Computed values

compound & system & theory & energy relative to the unstrained cell [meV/atom] & mean in-plane stress, positive in tension [GPa] \\
\hline
MnP-type VS & +1% biaxial strain in the (001) plane & CHGNet 0.3.0 (machine-learned potential) & 1.696 & 1.639 \\